* gallium arsenide, [001] axis strained uniaxially by -3%: MACE-MPA-0 (machine-learned potential) E(ε) − E(0) 3.987 meV per atom, stress along the uniaxial loading direction (positive for tension) -1.757 GPa
* La$_{2}$YLuO$_{6}$ in P3m1, no. 156, -1% (0001) biaxial strain: DFT (PBEsol) E(ε) − E(0) 2.288 meV per atom, mean in-plane normal stress in the tension-positive convention -2.490 GPa
* Mg$_{2}$SnSiN$_{4}$ in I$\bar{4}$, no. 82, +3% (100) biaxial strain: MACE-MPA-0+D3(BJ) (machine-learned potential) E(ε) − E(0) 11.69 meV per atom, mean in-plane normal stress in the tension-positive convention 4.904 GPa
* Nb$_{2}$CN in Pmmm, no. 47, uniaxially strained by +2.25% along [010], zero transverse strain: MACE-MPA-0 (machine-learned potential) E(ε) − E(0) 6.890 meV per atom, stress along the uniaxial loading direction (positive for tension) 8.414 GPa